rhombohedral Ge9C in R3m, No. 160, [0001] axis strained by +1.6%, remaining dimensions unchanged / DFT-HSE06 / density of states within about 0.2 eV of the Fermi energy 0.053 states/eV per atom / E(ε) − E(0) 3.077 meV per atom / uniaxial stress (tension positive) 2.916 GPa
orthorhombic TaNbCN in Pmma, No. 51 / DFT-HSE06 / density of states within about 0.2 eV of the Fermi energy 0.338 states/eV per atom